DFT results

Cs4MnCoS4 in I222, no. 23 by MACE-MPA-0 (machine-learned potential) -> bulk elastic modulus 18 GPa
Cu in Fm-3m, (001) surface, 10.7 Å film by PBEsol -> surface energy γ 1.78 J/m2 [experimental value: Cu (Fm-3m): mean surface energy = 1.72 J/m² (polycrystal)]
AlB3P4 in P-43m, no. 215 by r2SCAN (remark: doubtful) -> direction-averaged optical dielectric constant 9.142, static refractive index n(0) averaged over directions 3.023
CaF2, (010) surface slab, ≈8 Å thick, F → Br substitution at the outermost F sites by PBE0@PBE -> CBM depth below vacuum 2.54 eV
Hf2Sn2S3Te3Se2 in Pm, no. 6 by SevenNet-0 (machine-learned potential) (remark: doubtful: it includes the strain energy of another functional's geometry) -> mixing energy relative to Hf2Sn2S3Se5 and Hf2Sn2S3Te5 in the Pm structure 24.21 meV/atom
In2GaAl2As5 in R3m, no. 160 by PET-OMat-S (machine-learned potential) (remark: without LO-TO splitting) -> highest-frequency Γ mode without LO–TO splitting 354 cm^-1
Al3NP2 in P3m1, no. 156, (11-20) facet, thickness t = 7.2 Å by HSE06 -> calculated E_gap 2.33 eV
chalcopyrite CuInSe2 in I-42d, (110) surface, 6.1 Å film by PBE -> calculated E_gap 0.98 eV [experimental value: bulk CuInSe2 (chalcopyrite, I-42d): band gap = 1.04 eV (300 K)]
YAuH2O4 in Pm, no. 6 by AM05 (remark: doubtful: it includes the strain energy of another functional's geometry) -> mixing energy relative to YHO2 and AuHO2 in the Pmn21 structure 81.59 meV/atom
InGaSbAs in P3m1, (11-20) surface, 8.6 Å film by PET-MAD-S 1.6 (machine-learned potential) -> surface energy γ 0.34 J/m2
CoNiSi4 in P4/mmm, no. 123, Ge substitutional on Si (GeSi), -1% (001) epitaxial strain, dopant fraction 1/16 by optB88-vdW -> N(E) within ~0.4 eV of EF 0.192 states/eV per atom
SrSnP, (100) surface slab, slab thickness of about 9 Å, surface indexed in the ordered cell by r2SCAN -> N(E) within ~0.2 eV of EF 0.328 states/eV per atom
ordered Sn0.5Si0.5O2 in Cmmm, no. 65, (010) facet, thickness t = 6.5 Å by MACE-MPA-0+D3(BJ) (machine-learned potential) -> surface energy γ 1.31 J/m2
MnFe3 in R-3m, no. 166 by PBEsol -> volume 10.7 Å³/atom
Ge3C in P-6m2, no. 187, (11-20) facet, thickness t = 5.4 Å by PBEsol -> E_vac − EF 4.62 eV
TaW2 in Fmmm, no. 69, (001) facet, thickness t = 13.5 Å by PET-MAD-S 1.6 (machine-learned potential) -> surface energy γ 3.50 J/m2
CdZn2S2Se in Imm2, no. 44, (100) facet, thickness t = 4.0 Å by PBE+D4 (remark: doubtful: it includes the strain energy of another functional's geometry) -> surface energy γ 0.46 J/m2
PbFBr in P4/nmm, sheet, 2 layers by rev-vdW-DF2 -> IP 7.24 eV
TaNb3C3 in R3m, no. 160, Ti substitutional on Nb (TiNb) (site 2 of 3), ε_biaxial = +1.5%, strain plane (0001) in the ordered-cell basis, doping level 1/12 by PBE -> energy of substitution -0.11 eV
Hf5Ga3 in P6_3/mcm, no. 193, neutral Hf-on-Ga antisite (HfGa), supercell size: 32 atoms by PBE -> avg. 1NN radial relaxation around the defect (+ outward, − inward) 0.015 Å, max. displacement of host atoms 0.174 Å
ordered Mg0.5Zn0.5O in P3m1, no. 156, Ga substitutional on Zn (GaZn) (site 1 of 2), substitution level 1/8 by PBEsol -> unit-cell parameter a 3.267 Å, unit cell dimension c 10.35 Å, average distance from the dopant site to its 4 nearest neighbors 1.897 Å, ΔV_atom/V_atom 0.863 %
Al3PAs2 in Cm, neutral P interstitial, 36-atom cell by PBE+D3 -> net spin magnetic moment per cell 1 μ_B, maximum local spin moment 0.135 μ_B
B2 CoGa by PBEsol -> N(E) within ~0.2 eV of EF 0.645 states/eV per atom, Fermi velocity averaged over the Fermi surface 2.635 10⁵ m/s
YScTaNbO8 in P2, no. 3 by MACE-MPA-0 (machine-learned potential) -> Hill shear modulus 46.82 GPa, VRH Young's modulus 126.0 GPa, maximum zone-centre phonon frequency ω_max of the modelled cell 783.0 cm^-1, mixing energy relative to YScTa2O8 and YScNb2O8 in the P2 structure 0.231 meV/atom, Poisson's ratio (Voigt–Reuss–Hill average) 0.345, polycrystalline P-wave velocity 5.808 km/s